First-principles data

Ag2Au3In (space group Cmmm)
functional: DFT (r2SCAN)
silver 4d occupation number per atom: 9.9
DOS-weighted average of E − EF over occupied Ag 4d states: -4.68 eV
gold 5d occupation number per atom: 9.7
DOS-weighted average of E − EF over occupied Au 5d states: -4.57 eV
indium 5s occupation number per atom: 1.3
DOS-weighted average of E − EF over occupied In 5s states: -6.11 eV

HfZrPd (space group I4mm)
functional: DFT (r2SCAN)
hafnium 5d occupation number per atom: 3.0
DOS-weighted average of E − EF over occupied Hf 5d states: -1.88 eV
zirconium 4d occupation number per atom: 3.1
DOS-weighted average of E − EF over occupied Zr 4d states: -1.67 eV
palladium 4d occupation number per atom: 9.2
DOS-weighted average of E − EF over occupied Pd 4d states: -3.87 eV

CuFeAtO6 (space group P42nm)
functional: r2SCAN+U
copper 3d occupation number per atom: 8.9
DOS-weighted average of E − EF over occupied Cu 3d states: -5.05 eV
iron 3d occupation number per atom: 5.6
DOS-weighted average of E − EF over occupied Fe 3d states: -6.26 eV
astatine 6p occupation number per atom: 1.7
DOS-weighted average of E − EF over occupied At 6p states: -6.40 eV

C4H7KO6 (space group Cc)
functional: r2SCAN+rVV10
potassium 3p occupation number per atom: 6.0
K 3p-band center vs. VBM (occupied states): -10.80 eV
hydrogen 1s occupation number per atom: 0.5
H 1s-band center vs. VBM (occupied states): -5.79 eV
carbon 2p occupation number per atom: 2.3
C 2p-band center vs. VBM (occupied states): -5.15 eV

Au4In3Ga4 intermetallic (space group Immm)
functional: DFT (r2SCAN)
gold 5d occupation number per atom: 9.5
DOS-weighted average of E − EF over occupied Au 5d states: -5.21 eV
indium 5s occupation number per atom: 1.4
DOS-weighted average of E − EF over occupied In 5s states: -4.67 eV
indium 5p occupation number per atom: 1.7
DOS-weighted average of E − EF over occupied In 5p states: -4.16 eV

Y5Te5S2 (space group C2/m)
functional: r2SCAN+rVV10
yttrium 4d occupation number per atom: 1.9
tellurium 5s occupation number per atom: 1.7
DOS-weighted average of E − EF over occupied Te 5s states: -12.31 eV
tellurium 5p occupation number per atom: 4.6
DOS-weighted average of E − EF over occupied Te 5p states: -3.89 eV
sulfur 3p occupation number per atom: 4.8

MgIn2SnBr6 (space group R3)
functional: r2SCAN+rVV10
indium 5s occupation number per atom: 2.0
In 5s-band center vs. VBM (occupied states): -2.16 eV
indium 5p occupation number per atom: 0.8
tin 5s occupation number per atom: 2.0
Sn 5s-band center vs. VBM (occupied states): -4.82 eV
tin 5p occupation number per atom: 1.4

Ca2CoPt3Ge4 (space group P-4m2)
functional: DFT (r2SCAN)
cobalt 3d occupation number per atom: 7.9
DOS-weighted average of E − EF over occupied Co 3d states: -1.94 eV
platinum 5d occupation number per atom: 9.0
DOS-weighted average of E − EF over occupied Pt 5d states: -4.06 eV
germanium 4s occupation number per atom: 1.5
DOS-weighted average of E − EF over occupied Ge 4s states: -9.17 eV